{"formula": "Ba1 Bi1 Se3", "sg": "Imma", "xc": "optB88-vdW", "N(E) within ~0.2 eV of EF [states/eV per atom]": 0.213}
{"formula": "ZnGePAs", "sg": "R3m", "case": "at 4 GPa", "xc": "OFR2", "N(E) within ~0.2 eV of EF [states/eV per atom]": 0.057}
{"formula": "Fe1 W1", "sg": "Cmmm", "xc": "HSE06", "N(E) within ~0.2 eV of EF [states/eV per atom]": 0.579}
{"formula": "Al1 Hf1 Sc2", "sg": "P4/mmm", "xc": "r2SCAN", "N(E) within ~0.2 eV of EF [states/eV per atom]": 0.828, "Fermi velocity averaged over the Fermi surface [10⁵ m/s]": 3.291, "Drude plasma energy ħω_p averaged over directions [eV]": 3.772, "ab-plane unscreened plasma frequency [eV]": 4.117, "bare c-axis plasma frequency ωp,c [eV]": 2.965, "bulk resistivity × MFP, directional mean [10⁻¹⁶ Ω m²]": 13.60}